Computed values

We ran r²SCAN on Pr$_2$Co$_3$Ge$_5$ (praseodymium cobalt germanide) (Ibam) and found that its μ$_{net}$ without 4f moments is 0.90 μB per formula unit, its non-4f contribution to the magnetisation is 0.062 T and its percentage spin polarisation at E$_F$ without 4f moments is -11.

When Ba4TbPd3O12 (C2/m) is calculated with r²SCAN (remark: 4f levels left out), the μ$_{net}$ without 4f moments is 0.99 μB per formula unit, the non-4f contribution to the magnetisation is 0.039 T and the percentage spin polarisation at E$_F$ without 4f moments is -76.

We ran r2SCAN+U on Nd$_2$CuGe$_2$O$_8$ (Cm) and found that its μ$_{net}$ without 4f moments is 0.00 μB per formula unit.

We ran r²SCAN on PrFe$_4$Sb$_{12}$ (praseodymium iron antimonide) (Im$\bar{3}$) and found that its μ$_{net}$ without 4f moments is 0.00 μB per formula unit.